| formula | symmetry | functional | remark | electron band mass [mₑ] |
|---|---|---|---|---|
| Sn$_{4}$O$_{2}$F$_{2}$IBr | No. 35 | r²SCAN | - | 0.38 |
| RbSiH3 | P21/m | HISS | - | 0.68 |
| CaBaOS | No. 186 | mTASK | - | 1.32 |
| LuAuTe₂ | R3̄m | OFR2 | - | 0.23 |
| Cu2HfBr6 | R-3 | OFR2 | - | 0.81 |
| NaHSe | No. 38 | rev-vdW-DF2 | - | 0.27 |
| Na2In3Cl5 | C2/m | BLYP | doubtful | 0.53 |
| Cs$_{2}$SbOF$_{5}$ | No. 107 | r2SCAN+D3(BJ)-ATM | - | 0.78 |
| NbCsOBrCl$_{3}$ | No. 1 | r2SCAN-L | doubtful | 3.53 |
| Hg$_{2}$Cu$_{4}$SiGeS$_{8}$ | No. 6 | GGA-PBEsol | - | 0.09 |
| Mo$_{3}$Te$_{5}$Se | No. 146 | r2SCAN+rVV10 | - | 2.04 |
| Zn$_{5}$Mg$_{3}$S$_{5}$Se$_{3}$ | No. 156 | GGA-PBEsol | - | 0.16 |
| Hg$_{2}$SiS$_{4}$ | No. 121 | OFR2 | - | 0.20 |
| PbZr$_{3}$Sr$_{4}$O$_{12}$ | No. 229 | HSE | - | 0.37 |
| NbTaCs$_{2}$O$_{6}$ | No. 38 | GGA-PBEsol | - | 0.83 |
| MoN$_{2}$F$_{4}$ | No. 2 | r2SCAN+rVV10 | doubtful | 6.15 |
| AlGa$_{5}$P$_{4}$As$_{2}$ | No. 156 | GGA-PBEsol | - | 0.22 |
| CdSrRb$_{2}$As$_{2}$ | No. 115 | MN15-L | - | 0.12 |
| Zn$_{2}$SrCs$_{2}$S$_{4}$ | No. 12 | r²SCAN | - | 0.31 |
| Zn$_{3}$BeSTe$_{3}$ | No. 160 | mTASK | - | 0.27 |
| AlInZnS$_{4}$ | No. 82 | GGA-PBEsol | - | 0.23 |
| Al$_{2}$Ga$_{2}$PSbAs$_{2}$ | No. 42 | GGA-PBEsol | - | 0.13 |
| K2ZnO2 | I4/mmm | EV93 | - | 0.68 |
| V$_{5}$NbHf$_{2}$S$_{12}$ | No. 1 | GGA-PBEsol | - | 0.89 |
| Bi$_{3}$O$_{4}$Br | No. 123 | GGA-PBEsol | - | 0.25 |
| LiNaRb$_{3}$I$_{5}$ | No. 44 | DFT-LDA | - | 0.26 |
| TiSc$_{2}$GeO$_{7}$ | No. 8 | DFT-LDA | doubtful | 2.21 |
| Hg$_{3}$PbMg$_{2}$Se$_{3}$Te$_{3}$ | No. 8 | GGA-PBEsol | - | 0.07 |
| AlPO3Se | P1 | r2SCAN+rVV10 | - | 0.45 |
| VNO$_{2}$F$_{6}$ | No. 65 | optPBE-vdW | doubtful | 6.72 |
| AlAg$_{2}$BTe$_{2}$Se$_{2}$ | No. 5 | DFT-LDA | - | 0.13 |
| ordered In$_{0.5}$Al$_{0.5}$N | No. 156 | rSCAN | - | 0.18 |